First-principles data

With PBE+D3(BJ), we obtain for the neutral V$_{\mathrm{Ti}}$ defect (site 1 of 2) in Ti$_{3}$LiSe$_{6}$ (P$\bar{3}$m1, #164) (30-atom host supercell, chemical potentials taken from the elemental phases) a formation energy of 4.61 eV.
With r2SCAN, we obtain for the neutral V$_{\mathrm{Sb}}$ defect (8-fold site) in CaSb$_{2}$ (P2$_{1}$/m, #11) (Sb-rich limit, 24-atom supercell) (remark: doubtful: it includes the strain energy of another functional's geometry) a formation energy of 0.64 eV.
With PET-OMat-S (machine-learned potential), we obtain for the neutral Nb$_{\mathrm{Ta}}$ defect (3-fold site) in NbTa$_{2}$N$_{3}$ (Pmc2$_{1}$, #26) (24-atom host supercell, chemical potentials taken from the elemental phases) a formation energy of 0.13 eV.
With PET-OMat-S (machine-learned potential), we obtain for the neutral V$_{\mathrm{Au}}$ defect in Au$_{2}$LiNaGe$_{2}$ (Imm2, #44) (24-atom host supercell, chemical potentials taken from the elemental phases) a formation energy of 1.18 eV.
With MACE-MPA-0 (machine-learned potential), we obtain for a neutral C interstitial in MnCoPt3Ni3 (P-4m2) (32-atom cell, from the pure elements) a formation energy of 1.14 eV.
Calculations on the neutral Se$_{\mathrm{Bi}}$ defect in BiLiSe$_{2}$ (R$\bar{3}$m, #166) (28-atom host supercell, chemical potentials taken from the elemental phases) with LAK (remark: doubtful: it includes the strain energy of another functional's geometry) yield a formation energy of 3.18 eV.
With rSCAN, we obtain for the neutral V$_{\mathrm{Si}}$ defect in Ru$_{2}$YSi$_{2}$ (I4/mmm, #139) (25-atom host supercell, chemical potentials taken from the elemental phases) (remark: doubtful: it includes the strain energy of another functional's geometry) a formation energy of 4.73 eV.
Calculations on a neutral H interstitial in TiMoS3Se (P3m1) (24-atom cell, from the pure elements) with rSCAN (remark: doubtful: it includes the strain energy of another functional's geometry) yield a formation energy of 0.20 eV.
With r2SCAN, we obtain for the neutral V$_{\mathrm{Ni}}$ defect in Ruddlesden–Popper NiK$_{2}$F$_{4}$ (28-atom host supercell, chemical potentials taken from the elemental phases) (remark: doubtful: it includes the strain energy of another functional's geometry) a formation energy of 4.76 eV.
With r2SCAN, we obtain for the neutral V$_{\mathrm{Se}}$ defect (site 2 of 2) in HgCd$_{4}$Se$_{2}$Te$_{3}$ (Imm2, #44) (30-atom host supercell, chemical potentials taken from the elemental phases) a formation energy of 2.87 eV.
With SevenNet-0 (machine-learned potential), we obtain for a neutral Ge-on-Si antisite (site 1 of 2) in SnSi2Ge3 (P3m1) (24-atom cell, from the pure elements) a formation energy of -0.04 eV.
With PBE, we obtain for a neutral Sn vacancy in SnGe4 (Cm) (30-atom cell, Ge-rich) (remark: doubtful: it includes the strain energy of another functional's geometry) a formation energy of 1.78 eV.
With PET-OMat-S (machine-learned potential), we obtain for the neutral V$_{\mathrm{N}}$ defect (next to 2 Ti and 4 Zr) in TiZr$_{3}$N$_{4}$ (Pm$\bar{3}$m, #221) (32-atom host supercell, chemical potentials taken from the elemental phases) a formation energy of 3.05 eV.
Calculations on the neutral V$_{\mathrm{Pb}}$ defect (site 2 of 3) in Sn$_{2}$Pb$_{3}$S$_{4}$Se (Cm, #8) (30-atom host supercell, chemical potentials taken from the elemental phases) with PW91 yield a formation energy of 1.61 eV.
With PET-OMat-S (machine-learned potential), we obtain for a neutral Ge vacancy (site 3 of 4) in GeSi2 (P3m1) (48-atom cell, Ge-rich) a formation energy of 3.34 eV.
With PBE, we obtain for the neutral v$_{\mathrm{Br}}$ defect in VCsBr$_{3}$ (P6$_{3}$/mmc, #194) (30-atom host supercell, chemical potentials taken from the elemental phases) (remark: not the ground state; doubtful: it includes the strain energy of another functional's geometry) a formation energy of 3.54 eV.
With PBEsol, we obtain for the neutral Sn$_{\mathrm{Ge}}$ defect in Sn$_{2}$GeSiO$_{8}$ (P2, #3) (48-atom host supercell, chemical potentials taken from the elemental phases) a formation energy of 0.66 eV.
Calculations on a neutral Ti interstitial in Ba3TaTi2O9 (P4/mmm) (30-atom cell, from the pure elements) with MACE-MPA-0 (machine-learned potential) yield a formation energy of 5.02 eV.
With PBEsol+D3(BJ), we obtain for a neutral Cd-on-Zn antisite in Cd2MgZnS3Te (Pm) (32-atom cell, from the pure elements) (remark: doubtful: it includes the strain energy of another functional's geometry) a formation energy of 0.13 eV.
Calculations on a neutral Al-on-Ga antisite (site 5 of 5) in Ga5Al3N8 (P3m1) (48-atom cell, from the pure elements) with PBEsol (remark: doubtful: it includes the strain energy of another functional's geometry) yield a formation energy of -1.96 eV.
With PET-OMat-S (machine-learned potential), we obtain for the neutral V$_{\mathrm{Ge}}$ defect in WGe$_{2}$ (I4/mmm, #139) (W-rich limit, 27-atom supercell) a formation energy of 1.46 eV.
With PET-OMat-S (machine-learned potential), we obtain for a neutral Sc vacancy (site 3 of 3) in Y2Sc5N7 (R-3m) (42-atom cell, from the pure elements) a formation energy of 8.96 eV.
With MACE-MPA-0 (machine-learned potential), we obtain for a neutral Si-on-C antisite (next to 3 Si and 1 Ti) in TiSiC2 (P3m1) (36-atom cell, from the pure elements) a formation energy of 1.37 eV.
Calculations on a neutral Rh-on-Ge antisite in RhGe (Pnma) (32-atom cell, Ge-rich) with r2SCAN yield a formation energy of 3.88 eV.